At the Boltzmann equation in r²SCAN+rVV10 level, tetragonal AlAuSnTe₄ (I4̄) (temperature: 300) shows a mean lattice thermal conductivity at 300 K by the Boltzmann equation in r2SCAN of 0.91 W/(m K), a lattice thermal conductivity in its worst direction at 300 K by the Boltzmann equation in r2SCAN of 0.83 W/(m K), a ratio of the best direction's lattice thermal conductivity to the worst's at 300 K by the Boltzmann equation in r2SCAN of 1.15, a mean width of the phonons, as a share of their frequency, at 300 K by the Boltzmann equation in r2SCAN of 2.71 % and a share of the lattice thermal conductivity that is tunnelling between modes at 300 K by the Boltzmann equation in r2SCAN of 5.86 %.

According to Boltzmann equation in r²SCAN, PtGe2O6 (P42/mnm) (temperature: 300) has a mean lattice thermal conductivity at 300 K by the Boltzmann equation in r2SCAN of 35.88 W/(m K), a lattice thermal conductivity in its worst direction at 300 K by the Boltzmann equation in r2SCAN of 31.73 W/(m K), a ratio of the best direction's lattice thermal conductivity to the worst's at 300 K by the Boltzmann equation in r2SCAN of 1.39, a mean width of the phonons, as a share of their frequency, at 300 K by the Boltzmann equation in r2SCAN of 0.69 % and a share of the lattice thermal conductivity that is tunnelling between modes at 300 K by the Boltzmann equation in r2SCAN of 1.20 %.

According to Boltzmann equation in r²SCAN+rVV10, monoclinic CdCs₂GeSe₄ (C2/c) (temperature: 300) has a mean lattice thermal conductivity at 300 K by the Boltzmann equation in r2SCAN of 0.30 W/(m K), a lattice thermal conductivity in its worst direction at 300 K by the Boltzmann equation in r2SCAN of 0.24 W/(m K), a ratio of the best direction's lattice thermal conductivity to the worst's at 300 K by the Boltzmann equation in r2SCAN of 1.39, a mean width of the phonons, as a share of their frequency, in r2SCAN with dispersion forces at 300 K of 4.9 % and a share of the lattice thermal conductivity that is tunnelling between modes in r2SCAN with dispersion forces at 300 K of 42 %.

According to Boltzmann equation in r²SCAN, rhombohedral Nb₃O₆Zr (R3̄) (temperature: 300, grain: 50) has a mean lattice thermal conductivity at 300 K by the Boltzmann equation in r2SCAN of 12.27 W/(m K), a lattice thermal conductivity in its worst direction at 300 K by the Boltzmann equation in r2SCAN of 11.49 W/(m K), a ratio of the best direction's lattice thermal conductivity to the worst's at 300 K by the Boltzmann equation in r2SCAN of 1.20, a mean width of the phonons, as a share of their frequency, at 300 K by the Boltzmann equation in r2SCAN of 0.95 %, a share of the lattice thermal conductivity that is tunnelling between modes at 300 K by the Boltzmann equation in r2SCAN of 1.97 % and a mean lattice thermal conductivity in r2SCAN at 300 K in grains of 50 nm of 4.2 W/(m K).

According to Boltzmann equation in r²SCAN, monoclinic AgB₂LiS₆Sr₂ (P2₁/c) (temperature: 300) has a mean lattice thermal conductivity at 300 K by the Boltzmann equation in r2SCAN of 0.40 W/(m K), a lattice thermal conductivity in its worst direction at 300 K by the Boltzmann equation in r2SCAN of 0.30 W/(m K), a ratio of the best direction's lattice thermal conductivity to the worst's at 300 K by the Boltzmann equation in r2SCAN of 1.58, a mean width of the phonons, as a share of their frequency, at 300 K by the Boltzmann equation in r2SCAN of 7.53 % and a share of the lattice thermal conductivity that is tunnelling between modes at 300 K by the Boltzmann equation in r2SCAN of 59.58 %.

At the Boltzmann equation in r²SCAN+rVV10 level, monoclinic Bi₂Ga₃InNa₄Sb₁₄ (Pm) (temperature: 300) shows a mean lattice thermal conductivity at 300 K by the Boltzmann equation in r2SCAN of 0.47 W/(m K), a lattice thermal conductivity in its worst direction at 300 K by the Boltzmann equation in r2SCAN of 0.26 W/(m K), a ratio of the best direction's lattice thermal conductivity to the worst's at 300 K by the Boltzmann equation in r2SCAN of 3.27, a mean width of the phonons, as a share of their frequency, at 300 K by the Boltzmann equation in r2SCAN of 6.93 % and a share of the lattice thermal conductivity that is tunnelling between modes at 300 K by the Boltzmann equation in r2SCAN of 27.14 %.

According to Boltzmann equation in r²SCAN, monoclinic MgN₄Si₂Zn (P2₁) (temperature: 300, grain: 20) has a mean lattice thermal conductivity at 300 K by the Boltzmann equation in r2SCAN of 38.08 W/(m K), a lattice thermal conductivity in its worst direction at 300 K by the Boltzmann equation in r2SCAN of 36.02 W/(m K), a ratio of the best direction's lattice thermal conductivity to the worst's at 300 K by the Boltzmann equation in r2SCAN of 1.12, a mean width of the phonons, as a share of their frequency, at 300 K by the Boltzmann equation in r2SCAN of 0.59 %, a share of the lattice thermal conductivity that is tunnelling between modes at 300 K by the Boltzmann equation in r2SCAN of 0.62 % and a mean lattice thermal conductivity in r2SCAN at 300 K in grains of 20 nm of 5.3 W/(m K).

According to Boltzmann equation in r²SCAN, tetragonal MnNSbTh (P4/nmm) (temperature: 300) (remark: without scattering by spins) has a mean lattice thermal conductivity at 300 K by the Boltzmann equation in r2SCAN of 7.92 W/(m K), a lattice thermal conductivity in r2SCAN at 300 K in the worst direction of 2.62 W/(m K) and a ratio of the lattice thermal conductivity in r2SCAN at 300 K in the best direction to that in the worst of 4.

At the Boltzmann equation in r²SCAN level, rhombohedral yttrium borate (R3̄c) (temperature: 300) shows a mean lattice thermal conductivity at 300 K by the Boltzmann equation in r2SCAN of 6.51 W/(m K), a lattice thermal conductivity in its worst direction at 300 K by the Boltzmann equation in r2SCAN of 6.48 W/(m K), a ratio of the best direction's lattice thermal conductivity to the worst's at 300 K by the Boltzmann equation in r2SCAN of 1.01, a mean width of the phonons, as a share of their frequency, at 300 K by the Boltzmann equation in r2SCAN of 2.02 % and a share of the lattice thermal conductivity that is tunnelling between modes at 300 K by the Boltzmann equation in r2SCAN of 5.15 %.

According to Boltzmann equation in r²SCAN, tetragonal Ga₅PSb₄ (I4̄) (temperature: 300) has a mean lattice thermal conductivity at 300 K by the Boltzmann equation in r2SCAN of 18.74 W/(m K), a lattice thermal conductivity in its worst direction at 300 K by the Boltzmann equation in r2SCAN of 18.30 W/(m K), a ratio of the best direction's lattice thermal conductivity to the worst's at 300 K by the Boltzmann equation in r2SCAN of 1.04, a mean width of the phonons, as a share of their frequency, at 300 K by the Boltzmann equation in r2SCAN of 0.44 % and a share of the lattice thermal conductivity that is tunnelling between modes at 300 K by the Boltzmann equation in r2SCAN of 0.33 %.

At the Boltzmann equation in r²SCAN+rVV10 level, KAl2GeAs (P3m1) (temperature: 300) shows a mean lattice thermal conductivity at 300 K by the Boltzmann equation in r2SCAN of 6.52 W/(m K), a lattice thermal conductivity in r2SCAN with dispersion forces at 300 K in the worst direction of 2.64 W/(m K), a ratio of the lattice thermal conductivity in r2SCAN with dispersion forces at 300 K in the best direction to that in the worst of 3.2, a mean width of the phonons, as a share of their frequency, in r2SCAN with dispersion forces at 300 K of 1.3 % and a share of the lattice thermal conductivity that is tunnelling between modes at 300 K by the Boltzmann equation in r2SCAN of 1.21 %.

At the Boltzmann equation in r²SCAN+rVV10 level, Sn3TeSe2 (Pnma) (temperature: 300) shows a mean lattice thermal conductivity at 300 K by the Boltzmann equation in r2SCAN of 1.08 W/(m K), a lattice thermal conductivity in its worst direction at 300 K by the Boltzmann equation in r2SCAN of 0.70 W/(m K), a ratio of the best direction's lattice thermal conductivity to the worst's at 300 K by the Boltzmann equation in r2SCAN of 2.29, a mean width of the phonons, as a share of their frequency, at 300 K by the Boltzmann equation in r2SCAN of 2.02 % and a share of the lattice thermal conductivity that is tunnelling between modes at 300 K by the Boltzmann equation in r2SCAN of 12.80 %.

According to Boltzmann equation in r²SCAN, ZrSn2O6 (Cmmm) (temperature: 300) has a mean lattice thermal conductivity at 300 K by the Boltzmann equation in r2SCAN of 24.80 W/(m K), a lattice thermal conductivity in r2SCAN at 300 K in the worst direction of 19.8 W/(m K), a ratio of the best direction's lattice thermal conductivity to the worst's at 300 K by the Boltzmann equation in r2SCAN of 1.68, a mean width of the phonons, as a share of their frequency, at 300 K by the Boltzmann equation in r2SCAN of 1.11 % and a share of the lattice thermal conductivity that is tunnelling between modes at 300 K by the Boltzmann equation in r2SCAN of 3.00 %.

According to Boltzmann equation in r²SCAN, rhombohedral AlBe₂CN (R3m) (temperature: 300) has a mean lattice thermal conductivity at 300 K by the Boltzmann equation in r2SCAN of 50.10 W/(m K), a lattice thermal conductivity in r2SCAN at 300 K in the worst direction of 46.0 W/(m K), a ratio of the best direction's lattice thermal conductivity to the worst's at 300 K by the Boltzmann equation in r2SCAN of 1.13, a mean width of the phonons, as a share of their frequency, at 300 K by the Boltzmann equation in r2SCAN of 0.64 % and a share of the lattice thermal conductivity that is tunnelling between modes at 300 K by the Boltzmann equation in r2SCAN of 0.38 %.

According to Boltzmann equation in r²SCAN, tetragonal Al₂AuKTe₄ (I4₁/acd) (temperature: 300) has a mean lattice thermal conductivity at 300 K by the Boltzmann equation in r2SCAN of 0.30 W/(m K), a lattice thermal conductivity in its worst direction at 300 K by the Boltzmann equation in r2SCAN of 0.27 W/(m K), a ratio of the best direction's lattice thermal conductivity to the worst's at 300 K by the Boltzmann equation in r2SCAN of 1.41, a mean width of the phonons, as a share of their frequency, in r2SCAN at 300 K of 7.3 % and a share of the lattice thermal conductivity that is tunnelling between modes in r2SCAN at 300 K of 61 %.

According to Boltzmann equation in r²SCAN, monoclinic B₅O₂₆P₆PtV (P2) (temperature: 300) has a mean lattice thermal conductivity at 300 K by the Boltzmann equation in r2SCAN of 12.99 W/(m K), a lattice thermal conductivity in r2SCAN at 300 K in the worst direction of 4.16 W/(m K), a ratio of the lattice thermal conductivity in r2SCAN at 300 K in the best direction to that in the worst of 4.3, a mean width of the phonons, as a share of their frequency, in r2SCAN at 300 K of 0.8 % and a share of the lattice thermal conductivity that is tunnelling between modes at 300 K by the Boltzmann equation in r2SCAN of 4.58 %.